Task: estimate the PBEsol result for ZrO2:Mg (Pca2₁, 6.25% cation-site substitution, 3.12% of O sites vacant for charge balance) (biaxially strained (0%) (001) film, single Zr30Mg2O62 SQS, coherent polarization reversal through the tetragonal structure) (remark: not checked against measurements; the polar phase is strongly distorted).
Answer: E_reversed − E_initial (dopants fixed in place) 1.2 meV per formula unit and ½ΔP on switching, c-axis component 44.5 μC/cm²

Q: What does PBEsol give for polar orthorhombic ZrO2 (space group Pca2_1) with 6.25% of the cations replaced by Zn and 6.25% by Mo (unstressed, one Zr28Zn2Mo2O64 SQS, uniform polarization inversion, polar → tetragonal → reversed polar) (remark: not checked against measurements; the tetragonal structure is distorted)?
A: The E_reversed − E_initial (dopants fixed in place) is -1.7 meV per formula unit and the ½ΔP on switching, c-axis component is 52.6 μC/cm².

Q: What does r2SCAN give for polar orthorhombic (Pca21) Hf0.5Zr0.5O2 with Sc on 6.25% of the cation sites and W on 3.12% of the cation sites (stress-free, one quasi-random Zr15Hf14Sc2WO64 cell, uniform polarization reversal with the polar and spacer layers swapping roles) (remark: not checked against measurements)?
A: The E_reversed − E_initial (dopants fixed in place) is 1.8 meV per formula unit and the ½ΔP on switching, c-axis component is 51.2 μC/cm².

Task: estimate the LDA result for polar orthorhombic HfO2 (space group Pca2_1) with 6.25% of the cations replaced by Ca and 12.5% by Ta (all stresses relaxed to zero, one SQS model Hf26Ta4Ca2O64, homogeneous (not domain-wall) switching with polar and spacer layers swapped) (remark: not checked against measurements).
Answer: E_reversed − E_initial (dopants fixed in place) 3.9 meV per formula unit and ½ΔP on switching, c-axis component 56.3 μC/cm²